According to rev-vdW-DF2//r²SCAN+rVV10, MoF6 adsorbed on a full inhibitor layer of (dimethylamino)trimethylsilane (bound by SiMe3(NMe2) + H* → SiC3H9* + C2H7N; 2.8 per nm²), less one molecule per cell, on amorphous SiO2 surface bearing 4.1 OH groups per nm² (1.45 nm² cell) (remark: not checked against measurements; one patch of a glass that a learned potential made; the slab has a lower form) has an adsorption energy for molecular (undissociated) adsorption, negative if favourable of -0.32 eV.
At the rev-vdW-DF2//r²SCAN+rVV10 level, tetrakis(dimethylamido)hafnium adsorbed on a full inhibitor layer of hexanethiol (bound by HexSH + OH* → C6H13S* + H2O; 4.2 per nm²), less one molecule per cell, on amorphous HfO2 surface bearing 6.7 OH groups per nm² (1.19 nm² cell) (remark: not checked against measurements; one patch of a glass that a learned potential made; the reference layer relaxed to a lower form) shows an adsorption energy for molecular (undissociated) adsorption, negative if favourable of -0.69 eV.
At the rev-vdW-DF2//r²SCAN+rVV10 level, tetrakis(dimethylamido)hafnium adsorbed on a full inhibitor layer of 3-hexyne (bound by hexyne → C6H9* + ½ H2; 3.4 per nm²) on clean (110) surface of tungsten (1.48 nm² cell) (remark: not checked against measurements) shows an adsorption energy for molecular (undissociated) adsorption, negative if favourable of -0.62 eV.
According to r²SCAN+rVV10, tricarbonyl(1,3-cyclohexadiene)ruthenium adsorbed on a full inhibitor layer of 3-hexyne (bound by hexyne → C6H9* + ½ H2; 3.2 per nm²), less one molecule per cell, on bare Ru(0001) (1.57 nm² cell) (remark: not checked against measurements; it binds more strongly between the inhibitors) has an adsorption energy for molecular (undissociated) adsorption, negative if favourable of -0.60 eV.
At the ωB97M-V//r²SCAN+rVV10 level, bis(ethylcyclopentadienyl)ruthenium adsorbed on a full inhibitor layer of butanoic acid (bound by nPrCOOH + NH2* → C4H7O2* + NH3; 4.3 per nm²), less one molecule per cell, on NH2/NH-terminated amorphous Si3N4 (4.3 NH2/nm², 4.3 NH/nm²) (1.16 nm² cell) (remark: not checked against measurements; one patch of a glass that a learned potential made; the slab has a lower form) shows an adsorption energy for molecular (undissociated) adsorption, negative if favourable of -0.93 eV.
At the rev-vdW-DF2//r²SCAN+rVV10 level, MoCl5 adsorbed on a full inhibitor layer of butylphosphonic acid (bound by BuPO3H2 + OH* → PC4H10O3* + H2O; 5.4 per nm²), less one molecule per cell, on amorphous Al2O3 surface bearing 7.2 OH groups per nm² (1.11 nm² cell) (remark: not checked against measurements; includes a rearrangement of the surface; one patch of a glass that a learned potential made; the reference layer relaxed to a lower form; the slab has a lower form) shows an adsorption energy for molecular (undissociated) adsorption, negative if favourable of -1.21 eV.
At the HSE06-D3(BJ)//r²SCAN+rVV10 level, tetrakis(dimethylamido)hafnium adsorbed on a full inhibitor layer of acetic acid (bound by AcOH + OH* → C2H3O2* + H2O; 4.5 per nm²), less one molecule per cell, on hydroxylated monoclinic ZrO2(-111), with 4.5 bridging OH per nm² (1.33 nm² cell) (remark: not checked against measurements) shows an adsorption energy for molecular (undissociated) adsorption, negative if favourable of -1.08 eV.
At the optB88-vdW//r²SCAN+rVV10 level, MoCl5 adsorbed on a full inhibitor layer of acetone (bound by acetone → C3H5O* + ½ H2; 4.6 per nm²) on clean (110) surface of molybdenum (1.54 nm² cell) (remark: not checked against measurements; the adsorbed precursor is ionized, so this holds only at about one per cell) shows an adsorption energy for molecular (undissociated) adsorption, negative if favourable of -1.68 eV.
At the rev-vdW-DF2//r²SCAN+rVV10 level, WF6 adsorbed on a full inhibitor layer of bis(dimethylamino)dimethylsilane (bound by SiMe2(NMe2)2 → SiC4H12N* + C2H6N*; 1.1 per nm²) on clean TiN(100) surface (1.78 nm² cell) (remark: not checked against measurements) shows an adsorption energy for molecular (undissociated) adsorption, negative if favourable of -2.68 eV.
According to r²SCAN+rVV10, tetrakis(dimethylamido)hafnium adsorbed on a full inhibitor layer of (dimethylamino)trimethylsilane (bound by SiMe3(NMe2) + H* → SiC3H9* + C2H7N; 3.4 per nm²) on amorphous InGaZnO4 surface bearing 6.9 OH groups per nm² (1.16 nm² cell) (remark: not checked against measurements; one patch of a glass that a learned potential made; the slab has a lower form) has an adsorption energy for molecular (undissociated) adsorption, negative if favourable of -0.61 eV.
According to ωB97M-V//r²SCAN+rVV10, MoF6 adsorbed on amorphous TiO2 with 4.1 OH per nm² (1.46 nm² cell) (remark: not checked against measurements; one patch of a glass that a learned potential made) has an adsorption energy for molecular (undissociated) adsorption, negative if favourable of -0.97 eV.
At the r²SCAN+rVV10 level, MoO2Cl2 adsorbed on a full inhibitor layer of 3-hexyne (bound by hexyne → C6H9* + ½ H2; 2.7 per nm²), less one molecule per cell, on bare Cu(111) (1.48 nm² cell) (remark: not checked against measurements) shows an adsorption energy for molecular (undissociated) adsorption, negative if favourable of -1.71 eV.